Computed values

Task: estimate the r2SCAN meta-GGA result for Al12Ba7KNaO24Te in Pm.
Answer: density 3.43 g/cm^3, decomposition energy ΔEd (compound minus competing phases) 11 meV atom⁻¹ and cohesive energy 5.94 eV atom⁻¹

Task: estimate the r2SCAN+rVV10 result for CsBe6Si9P15 in Cm.
Answer: density 2.67 g/cm^3, decomposition energy ΔEd (compound minus competing phases) 13 meV atom⁻¹ and cohesive energy 4.32 eV atom⁻¹

Q: What does r2SCAN meta-GGA give for Bi2MoO6 in Pca21?
A: The density is 8.07 g/cm^3, the decomposition energy ΔEd (compound minus competing phases) is -18 meV atom⁻¹ and the cohesive energy is 4.77 eV atom⁻¹.
Measurements on it find a density of 8.26 g/cm³ (γ, observed density).

Task: estimate the r2SCAN+rVV10 result for BC9N2 in Cm.
Answer: density 2.27 g/cm^3, cohesive energy 7.21 eV atom⁻¹ and density of states at the Fermi level 0.076 per eV per atom